First-principles data

## N4 O1 Sr8 [#216]
r²SCAN results
electron effective mass: 0.77 electron masses

## As1 Au4 Cs2 P1 [#38]
r²SCAN results
electron effective mass: 0.21 electron masses

## C8 Mg3 Sr1 [#8]
BEEF-vdW results
electron effective mass: 0.55 electron masses

## S3 Se2 Te1 W3 [#8]
GFN1-xTB (tight binding) results
remark: doubtful: it relaxed to a cell whose proportions differ from the given one's by over 8%
electron effective mass: 0.53 electron masses